Computed values

Calculations on In2Ag3Cu (space group No. 10) with GGA-PBEsol (remark: doubtful: it relaxed to a cell whose proportions differ from the given one's by over 8%) yield a bulk modulus of 98 GPa.
Calculations on BaLaPd2 (space group P4/mmm) with GAM yield a bulk modulus of 37 GPa.
With GGA-PBEsol, we obtain for Ag2SrO2 (space group No. 164) a bulk modulus of 98 GPa.
Calculations on SnPdPtMg (space group No. 47) with MACE-MPA-0 (machine-learned potential) yield a bulk modulus of 107 GPa.
Calculations on ZnCoSb (space group No. 216) with GGA-PBEsol yield a bulk modulus of 124 GPa.
With PET-OMAD-S+D3(BJ) (machine-learned potential), we obtain for Al2Zn2Se3Te2 (space group No. 164) a bulk modulus of 46 GPa.
With rVV10, we obtain for Si2Sb2TeSe5 (space group No. 1) a bulk modulus of 29 GPa.
With SevenNet-l3i5 (machine-learned potential), we obtain for K3H2F (space group No. 71) a bulk modulus of 22 GPa.
Calculations on Al2Mg3Se6 (space group No. 146) with PET-OMat-S (machine-learned potential) yield a bulk modulus of 35 GPa.
Calculations on AgRhPt2Al4 (space group P4mm) with PET-OMat-S (machine-learned potential) yield a bulk modulus of 146 GPa.
With GGA-PBEsol, we obtain for Mg2CdSO2 (space group No. 8) a bulk modulus of 81 GPa.
Calculations on In2ScN3 (space group No. 164) with GGA-PBEsol yield a bulk modulus of 191 GPa.
Calculations on Ti4NbZr3Ge4 (space group No. 38) with PET-OMat-S (machine-learned potential) yield a bulk modulus of 130 GPa.
With PET-OMAD-S (machine-learned potential), we obtain for Ti2WSi6 (space group No. 21) a bulk modulus of 162 GPa.
With HSE, we obtain for Cd3AuBa (space group No. 107) a bulk modulus of 41 GPa.
With PET-OMAD-S (machine-learned potential), we obtain for ordered GaAs0.2Sb0.8 (space group No. 119) a bulk modulus of 51 GPa.
With GGA-PBEsol, we obtain for Co6ZnGaSn4 (space group P6/mmm) a bulk modulus of 142 GPa.
With r²SCAN, we obtain for LuMgNO (space group No. 123) a bulk modulus of 173 GPa.
Calculations on ZrAgSe2 (space group No. 164) with HISS yield a bulk modulus of 76 GPa.
Calculations on Cu2Ba2O3 (space group No. 12) with GGA-PBEsol yield a bulk modulus of 52 GPa.
Calculations on Cu3CdO4 (space group No. 160) with PET-OMat-S (machine-learned potential) yield a bulk modulus of 117 GPa.
With MACE-MPA-0 (machine-learned potential), we obtain for NiWTa (space group No. 46) a bulk modulus of 261 GPa.
Calculations on Zn2Ru3Si (space group No. 65) with GGA-PBEsol yield a bulk modulus of 224 GPa.
Calculations on AgBiF4 (space group P4/mmm) with GGA-PBEsol yield a bulk modulus of 80 GPa.
With PET-OMAD-S (machine-learned potential), we obtain for RhIr2Mg6 (space group No. 164) a bulk modulus of 90 GPa.
Calculations on RuPtP (space group F-43m) with GGA-PBEsol yield a bulk modulus of 262 GPa.
Calculations on AuPtTi (space group No. 107) with GGA-PBEsol yield a bulk modulus of 202 GPa.
With SevenNet-0 (machine-learned potential), we obtain for Ba2O5I (space group No. 5) a bulk modulus of 41 GPa.
With MACE-MPA-0 (machine-learned potential), we obtain for Lu2Si2Se7 (space group No. 12) a bulk modulus of 46 GPa.
Calculations on TiNiCuAl (space group F-43m) with GGA-PBEsol yield a bulk modulus of 165 GPa.
With PET-OMat-S (machine-learned potential), we obtain for PbAlMn2 (space group No. 107) a bulk modulus of 48 GPa.
With PET-MAD-S 1.6 (machine-learned potential), we obtain for Sn3TiS8 (space group No. 166) a bulk modulus of 47 GPa.